Simulation summary

compound, space group, system, method, result
PtRuTa2, Cmmm, -1.6% axial strain in the [001] direction, r2SCAN, longest distance from Pt to its first shell of neighbours 2.908 Å; mean transverse strain 0.594 %
Cu2PtAg, P2/c, +1% biaxial strain parallel to (001), r2SCAN, longest distance from Pt to its first shell of neighbours 2.823 Å; strain normal to the (001) plane -0.831 %
Hg3Pt3La2, Amm2, -2.4% biaxial strain parallel to (001), r2SCAN, longest distance from Pt to its first shell of neighbours 3.228 Å; strain normal to the (001) plane 3.919 %
Pd3PtNb2, Pmm2, -1.5% biaxial strain parallel to (100), r2SCAN, longest distance from Pt to its first shell of neighbours 2.872 Å; strain normal to the (100) plane 1.679 %
Ni4PtCoW6, Amm2, -4.5% biaxial strain parallel to (100), r2SCAN, longest distance from Pt to its first shell of neighbours 2.755 Å; strain normal to the (100) plane 3.601 %
NiPdPtFe5, Amm2, +0.5% biaxial strain parallel to (001), PBEsol, longest distance from Pt to its first shell of neighbours 2.617 Å; strain normal to the (001) plane -0.688 %
PtPd4Mn, C2/m, +2% biaxial strain parallel to (001), PBEsol, longest distance from Pt to its first shell of neighbours 2.800 Å; strain normal to the (001) plane -1.613 %
PdPtGe2, Pmn21, +0.75% biaxial strain parallel to (001), r2SCAN, longest distance from Pt to its first shell of neighbours 3.003 Å; strain normal to the (001) plane -0.776 %
Sc8Pt4Cu2ZnCd, P2/m, -1.6% biaxial strain in the (001) plane, r2SCAN, longest distance from Pt to its first shell of neighbours 3.337 Å; strain normal to the (001) plane 1.598 %
In3Pt7, C2/m, at 10 GPa, r2SCAN, longest distance from Pt to its first shell of neighbours 2.897 Å; change in volume -4.288 %
PdPtGeSi, Pm, -1% axial strain in the [001] direction, r2SCAN, longest distance from Pt to its first shell of neighbours 3.087 Å; mean transverse strain 0.367 %
PtZrSi, Pnma, -1% axial strain in the [001] direction, r2SCAN, longest distance from Pt to its first shell of neighbours 2.571 Å; mean transverse strain 0.288 %
PtTaSi, Pnma, +1.5% biaxial strain parallel to (001), r2SCAN, longest distance from Pt to its first shell of neighbours 2.537 Å; strain normal to the (001) plane -1.374 %
Pt5Pd, C2/m, at 5 GPa, r2SCAN, longest distance from Pt to its first shell of neighbours 2.794 Å; change in volume -1.830 %
Y4PtGa3, Imm2, at 2 GPa, r2SCAN, longest distance from Pt to its first shell of neighbours 3.027 Å; change in volume -2.383 %
PtNi3Si4, Cmc21, -, r2SCAN, longest distance from Pt to its first shell of neighbours 2.784 Å
NiPtCo5Fe5, Imm2, +0.5% biaxial strain parallel to (001), PBEsol, longest distance from Pt to its first shell of neighbours 2.975 Å; strain normal to the (001) plane -0.822 %
Pt2SnTiS8, C2/m, +0.8% axial strain in the [001] direction, r2SCAN, longest distance from Pt to its first shell of neighbours 2.410 Å; mean transverse strain -0.173 %
PtCe, Cmcm, +3.6% axial strain in the [100] direction, PBEsol, longest distance from Pt to its first shell of neighbours 3.195 Å; mean transverse strain -1.331 %
Cu2PtPdO4, P2/m, -1% axial strain in the [001] direction, r2SCAN, longest distance from Pt to its first shell of neighbours 1.918 Å; mean transverse strain 0.448 %
Ca2PtRhSi2, P21/m, -0.75% biaxial strain in the (001) plane, r2SCAN, longest distance from Pt to its first shell of neighbours 3.156 Å; strain normal to the (001) plane 0.531 %
Pt2Zr2Te3Se5, Pm, +0.8% axial strain in the [010] direction, r2SCAN+rVV10, longest distance from Pt to its first shell of neighbours 2.639 Å; mean transverse strain -0.257 %
PtSi4, Ccce, -, r2SCAN, longest distance from Pt to its first shell of neighbours 2.519 Å
Pt7PdW2Mo2, Pmm2, +1.5% biaxial strain parallel to (001), r2SCAN, longest distance from Pt to its first shell of neighbours 2.843 Å; strain normal to the (001) plane -0.974 %